Simulation summary

When the Ti_Au^0 defect in Ti4AuInN2 in P-6m2, No. 187 (32-atom cell, from the pure elements) is calculated with vdW-DF-cx (remark: doubtful: it includes the strain energy of another functional's geometry), the defect formation energy is 0.7 eV.
We ran r²SCAN+rVV10 on the V_P^0 defect (site 2 of 3) in In2NP in Cm, No. 8 (36-atom cell, from the pure elements) and found that its defect formation energy is 1.5 eV.
We ran LDA on the V_Ga^0 defect (site 2 of 4) in Ga4Al2P5As in P3m1, No. 156 (36-atom cell, from the pure elements) (remark: doubtful: it includes the strain energy of another functional's geometry) and found that its defect formation energy is 4.5 eV.
When the Y_Ni^0 defect in YNiP in P63/mmc, No. 194 (36-atom cell, from the pure elements) is calculated with SOGGA11 (remark: doubtful: it includes the strain energy of another functional's geometry), the defect formation energy is 4.0 eV.
We ran LDA on the Se_S^0 defect (site 1 of 3) in ZrSnS3Se in Cm, No. 8 (36-atom cell, from the pure elements) (remark: doubtful: it includes the strain energy of another functional's geometry) and found that its defect formation energy is 0.3 eV.
We ran r²SCAN on the O_i^0 defect in Hf5C4N in C2/m, No. 12 (30-atom cell, from the pure elements) (remark: doubtful) and found that its defect formation energy is 1.2 eV.
When the Pd_Mg^0 defect in MgPt4PdSb in P4/mmm, No. 123 (28-atom cell, from the pure elements) is calculated with PET-OMAD-S (machine-learned potential), the defect formation energy is 2.4 eV.
When the V_Zn^0 defect (site 6 of 6) in MgZn6Te7 in R3m, No. 160 (42-atom cell, from the pure elements) is calculated with r²SCAN+SOC (remark: doubtful: it includes the strain energy of another functional's geometry), the defect formation energy is 2.5 eV.